intermetallic Sc3Pd2Zn3 (P-62m, no. 189), (10-10) face, 17.9 Å film; r²SCAN; density of electronic states g(E) within roughly 0.2 eV on either side of the Fermi level: 0.718 states/eV per atom
intermetallic PtCu2 (P-3m1, no. 164), (11-20) face, 6.7 Å film; HSE; density of electronic states g(E) within roughly 0.2 eV on either side of the Fermi level: 0.280 states/eV per atom
FePdP (iron palladium phosphide) (P4/nmm, no. 129), (100) face, 7.2 Å film; HSE; density of electronic states g(E) within roughly 0.2 eV on either side of the Fermi level: 0.218 states/eV per atom; maximum site-projected spin moment: 2.954 Bohr magnetons
IrRhZn4Si2 (iridium rhodium zinc silicide), (11-20) surface slab, about 8 Å thick; vdW-DF-C09; density of electronic states g(E) within roughly 0.2 eV on either side of the Fermi level: 0.295 states/eV per atom